First-principles data

Task: estimate the DFT-PBE result for the (10-10) surface of TiCrC2 (R-3m) (3.4 Å film) (remark: doubtful).
Answer: work function 3.98 eV

Task: estimate the PBE+D3 result for the (100) surface of epsilon-Ag3Sn (Pmmn) (9.6 Å film).
Answer: work function 4.42 eV

Task: estimate the DFT (LDA) result for the (110) face of γ-titanium monoaluminide (slab thickness = 10.0 Å).
Answer: work function 4.13 eV

Task: estimate the DFT-PBE result for the (010) surface of HfZrSi2 (Pmc21) (10.6 Å film).
Answer: work function 3.86 eV

Q: What does DFT-PBEsol give for a 2D form of Sn$_{2}$Ge$_{2}$Se$_{7}$O?
A: The work function is 5.59 eV.

Task: estimate the DFT (r2SCAN) result for the (010) surface of MnP-type PdGe (Pnma) (5.4 Å film).
Answer: work function 4.47 eV

Task: estimate the DFT-PBE result for neutral antisite germanium on the phosphorus sublattice in a sheet of MnP$_{2}$GeSe$_{6}$ (supercell size: 30 atoms).
Answer: work function 5.09 eV

Task: estimate the DFT-PBE result for the (001) face of orthorhombic TaNb$_{2}$ (Fmmm, orthorhombic) (slab thickness = 21.1 Å).
Answer: work function 4.54 eV

Q: What does DFT (LDA) give for a sheet of TlGaTeS (R3m) (2 layers)?
A: The work function is 4.79 eV.

Task: estimate the DFT-PBEsol result for the (100) face of monoclinic AgIn (C2/m, monoclinic) (slab thickness = 11.9 Å) (remark: doubtful: the cells may differ in a second way, such as a distortion that only some of them made, so their differences needn't come from the stated change).
Answer: work function 4.15 eV

Task: estimate the DFT-PBE result for the (001) face of tetragonal Hf$_{5}$CN$_{4}$ (I4/m, tetragonal) (slab thickness = 9.1 Å).
Answer: work function 2.35 eV

Task: estimate the AM05 result for the (010) surface of ScTiN2 (Pmmn) (6.6 Å film).
Answer: work function 2.75 eV